[r²SCAN] Ba3Bi(BO3)3 [R-3, no. 148]: electron DOS effective mass = 4.5 m_0, effective density of states for electrons at T = 300 K = 2.4e+20 cm^-3, energy separation between the two lowest conduction bands = 0.36 eV, hole eff. mass = 8.7 m_0, m*_DOS,h = 8.3 m_0, VB effective density of states at 300 K = 6e+20 cm^-3